DFT results

When Fe on Ga's site next to Si on Ga's site in wurtzite GaN (space group P63mc) (charge +1, spin 5/2, about C1 symmetry, nucleus: Fe with 4 N at 1.95 to 2.03 Å, part of the defect and with the most spin) is calculated with HSE06 hybrid DFT (remark: transition-metal guests' couplings missed their lab check; the orbital term is left out, and may be large), the isotropic hyperfine constant a of iron-57 is -15.2 MHz and the ⁵⁷Fe dipolar hyperfine parameter A<sub>dip</sub> (A∥ = A<sub>iso</sub> + 2A_dip) is -0.11 MHz.